{"compound": "dissociation step *CNC(CH3)NC → *CH3CNC + *CN on the (0001) facet of Ru", "method": "rev-vdW-DF2", "remark": "not checked against measurements", "reaction energy for separately adsorbed reactants and products [eV]": 0.45}
{"compound": "F_O defect in a-In-Ga-Zn-O with a cation ratio of In:Ga:Zn = 1:1:4", "system": "at an O position whose bonds measured 1.97 and 1.97 Å to Zn and 2.08 and 2.48 Å to In before the defect was created", "method": "DD-PBE0", "remark": "a learned potential made the glass; not checked against measurements; one site in one model", "reaction energy ΔE for V_O (charge 0) + ½F2 → filled site (charge +1) with EF at the conduction band minimum (negative if favourable) [eV]": -3.74, "reaction energy ΔE for V_O (charge +2) + ½F2 → filled site (charge +1) with EF at the conduction band minimum (negative if favourable) [eV]": -4.83}
{"compound": "pyridine adsorbed on a free monolayer of MoS2, with one top S in 16 missing", "system": "coverage 0.72 × 10¹⁴ cm⁻², molecular state", "method": "ωB97M-V//r2SCAN+rVV10", "remark": "not checked against measurements", "E_slab+ads − E_slab − E_ads,free [eV]": -0.57}
{"compound": "zinc-blende ZnS", "space_group": "F-43m", "system": "O_S-V_S pair, in the lowest-lying minimum on its diffusion path", "method": "HSE06", "remark": "not checked against measurements", "relaxation volume ΔV_rel of the +2 charge state, Fermi energy at the valence band edge [Å3]": 1.6, "ΔV_rel (q = +2, EF = EC) [Å3]": 21.8}